Computed values

hydroxylated α-Al2O3(0001) termination with 15.3 μ-OH/nm², surface O atom (bonded to H and 2 Al, and to La of the adsorbate; donating 2 H bonds to O; 0.1 Å above the adsorbate-free surface's top heavy atom) beside intact adsorbed LaCp3, θ = 0.73 nm⁻² | HSE06 ΔSCF on r²SCAN+rVV10 geometries (remark: its lab check passed, but had no case like this) | O 1s core ionization energy (relative to the vacuum level of the surface with no adsorbate, calibrated using one experimental peak): 535.45 eV | O 1s binding energy shift relative to the substrate peak: 1.29 eV
rutile GeO2:Sn (P42/mnm) with Sn_Ge on 6.25% of Ge sites, 2.2×10²¹ cm⁻³, periodic charge-neutral doping, pristine r2SCAN lattice constants, SOC not included | r2SCAN (remark: not checked against measurements) | zone-folding-corrected conduction-band group velocity relative to the undoped band's, at the Fermi level that one electron per dopant would give: 1 | spectral weight retained by the unfolded CB at the energy that one electron per dopant would fill it to: 98 % | fraction of conduction-band weight on tin at the level one electron per dopant would fill to: 2.2 % | projected weight of the undoped conduction band on the atom to be replaced, at the level one electron per dopant would reach: 3.3 %